AuCu3Zn4 (P4/mmm), Sn substituting for Zn, 1 in 16 by HSE (remark: doubtful: it relaxed to a cell whose proportions differ from the given one's by over 8%) → substitutional energy 0.57 eV
MnFe2F8 (I-42m) by HSE (remark: not the ground state) → mean atomic volume 11.7 Å³/atom
Ba2CaTeO6, film, in (110) orientation,, with a thickness of about 12 Å by GGA-PBEsol → calculated band-gap energy 2.57 eV
YGa6 (P4/nbm), (101) surface, 4.6 Å film by HSE → work function Φ 4.44 eV
In2Ga4Te5Se, neutral Ga-on-In antisite (next to 1 Ga, 2 Se and 1 Te) in a sheet, 36-atom cell, from the pure elements by HSE → E_form -0.08 eV
WRu5Si4 (P4/mmm) by optPBE-vdW → N(E) within ~0.4 eV of E_F 0.313 states/eV per atom
HfNi2Si2 (P4/nmm), Ti substituting for Hf, 1 in 8 by HISS → N(E) within ~0.4 eV of E_F 0.301 states/eV per atom
SnGe (P-6m2), neutral Sn vacancy (site 3 of 3), 36-atom cell by r²SCAN → mean outward relaxation of the nearest neighbours around the defect -0.410 Å, maximum change in position of a host atom 0.445 Å
NiSe2O5 (nickel diselenite) (C2/c) by r²SCAN → lattice parameter along the a axis 7.919 Å, lattice parameter b 10.47 Å, cell length c 5.711 Å
NbS (niobium monosulfide) (P3m1), vanadium at the niobium position, site fraction 1/18 by optB88-vdW → N(E) within ~0.4 eV of E_F 0.620 states/eV per atom
Pb4Cd2Se5Te (P-3m1) by rVV10 (remark: doubtful: it includes the strain energy of another functional's geometry) → formation energy from the elements -0.50 eV/atom
Ca2BiO4 (I41/amd), molybdenum at the bismuth position (Mo_Bi), site fraction 1/4 by r²SCAN (remark: doubtful) → N(E) within ~0.4 eV of E_F 0.148 states/eV per atom, total spin magnetic moment of the cell 1 μ_B
MoBiO4 (Pnc2) by r²SCAN → spin polarization ratio near the Fermi energy 92.29 %, maximum site-projected spin moment 0.549 μ_B
As3Se2 (R-3m), lead at the arsenic position (Pb_As) (3-fold site), site fraction 1/21 by rMS-RPBEl → N(E) within ~0.4 eV of E_F 0.292 states/eV per atom
Fe2Co3Cu3 (P-4m2), nickel at the cobalt position (Ni_Co) (next to 4 Co, 4 Cu and 4 Fe), 16.7% Ni substitution by WC → N(E) within ~0.4 eV of E_F 0.790 states/eV per atom, spin polarization ratio near the Fermi energy -58.31 %, total spin magnetic moment of the cell 19.61 μ_B, maximum site-projected spin moment 2.683 μ_B
TiTaSi (P4/nmm), (1 0 1)-oriented surface, 9.6 Å slab by DFT-LDA → work function Φ 2.97 eV
SrMgHfPt2 (I-4m2) by r²SCAN → formation energy from the elements -0.89 eV/atom
Cd3Zn2SSe4 (R3m) by GGA-PBEsol → electron effective mass m* 0.08 mₑ
Co2Te2ClBr (Pmm2), neutral antisite tellurium on the cobalt sublattice (Te_Co) (next to 2 Br and 4 Te), pure-element reservoirs, 24-atom supercell by rVV10 → E_form 1.38 eV
Ti5Sb3, film, in (101) orientation,, with a thickness of about 7 Å by DFT-LDA → N(E) within ~0.2 eV of E_F 1.152 states/eV per atom
MgS2C2O6F6 (R-3), 2D form, 1 monolayer by vdW-DF2 → electron affinity (EA) 1.06 eV
Ta4SnC2P (P-6m2) by PET-MAD-S 1.6 (machine-learned potential) → formation energy from the elements -0.66 eV/atom
Ga7AlP3As5 (Cm), S substituting for As (site 4 of 5), 1 in 10 by HSE (remark: doubtful: it includes the strain energy of another functional's geometry) → substitutional energy 0.78 eV
RhZn2Al6 (P-62m), (10-10)-oriented surface, 12.3 Å slab by MACE-MPA-0 (machine-learned potential) → surface energy γ 0.91 J m-2
Ti3Pd5 (P4/mmm) by LDA+SOC → N(E) within ~0.4 eV of E_F 0.803 states/eV per atom
AgAlO2 (P63/mmc), Se substituting for Ag, 1 in 8 by r²SCAN (remark: doubtful) → total spin magnetic moment of the cell 0.125 μ_B, maximum site-projected spin moment 0.028 μ_B
Co2AgAl3 (P4/mmm) by MACE-MPA-0 (machine-learned potential) → bulk modulus B_0 151 GPa
Zr2GaSb3 (P-4m2), neutral antisite gallium on the zirconium sublattice (Ga_Zr), 24-atom supercell by SCAN+rVV10 → N(E) within ~0.4 eV of E_F 0.472 states/eV per atom
Y2Pd3RhGe4 (P-4m2), neutral antisite palladium on the germanium sublattice (Pd_Ge) (site 2 of 3), pure-element reservoirs, 40-atom supercell by GGA-PBEsol → E_form -0.05 eV
TlSnCl3 (R-3), In substituting for Sn, 1 in 6 by DFT-LDA (remark: doubtful: it includes the strain energy of another functional's geometry) → substitutional energy 0.76 eV
Nb2IrPdSi2 (Pmc21), (0 1 0)-oriented surface, 22.0 Å slab by r²SCAN+D3(BJ)-ATM → surface energy γ 3.10 J m-2
CaScCuSe3 (P21/m), (0 1 0)-oriented surface, 7.7 Å slab by optB88-vdW → electron affinity (EA) 3.56 eV